Calculations on a surface Ir atom (bonded to 9 Ir, and to C of the adsorbate; 0.1 Å above the adsorbate-free surface's top heavy atom) beside the adsorbed product of the step InMe3 → InMe2* + Me* on bare Ir(111) (coverage 0.98 per nm²) with r2SCAN ΔSCF on r2SCAN+rVV10 geometries (remark: its lab check passed, but had no case like this; the product may have lower forms) yield an Ir 4f7/2 binding energy (referenced to the Fermi level, calibrated to one measured line) of 60.49 eV, an Ir 4f7/2 CLS relative to the substrate component of -0.32 eV, an Ir 4f7/2 CLS in the initial-state approximation, relative to the substrate peak of -0.42 eV and an Ir 4f7/2 XPS shift due to final-state effects, measured from the substrate's own peak of 0.10 eV.